Simulation summary

PBEsol predicts that CaAl2S4 (No. 111) has a static permittivity of 7.5.
r2SCAN predicts that Cs4ZnAsP (No. 160) has a hole mass (harmonic mean over directions) of 1.280 m_e, a highest zone-centre vibration of the computed cell of 393.5 cm⁻¹ and an energy of mixing from Cs4ZnAs2 and Cs4ZnP2 in the R-3m structure of 0.625 meV/atom.
DD-RSH-CAM gives SnPbSi2O8 (No. 35) (lattice fixed to that of SnGeSi2O8) a computed smallest direct gap of 5.249 eV.
r2SCAN gives Pb5SSe2Te2 (I4mm) a computed smallest direct gap of 0.797 eV.
PBEsol gives GdGaO3 (No. 161) a hole mass (harmonic mean over directions) of 1.995 m_e, a shear modulus (Hill average) of 72.03 GPa, a Young's modulus (Hill average) of 185.4 GPa, a highest zone-centre vibration of the computed cell of 688.5 cm⁻¹, a largest spin moment on one atom of 6.860 μB and a Poisson's ratio (Hill average) of 0.287.
WC predicts that SrMgZn2 (Amm2) has an energy of formation of -0.09 eV/atom.
GAM gives LiO (No. 12) ([010] axis strained uniaxially by -2.4%) an energy relative to the unstrained cell of 1.900 meV/atom and a uniaxial stress, positive in tension of -2.179 GPa.
r2SCAN predicts that Mg2LaBiO6 (No. 148) has an energy of formation of -2.35 eV/atom.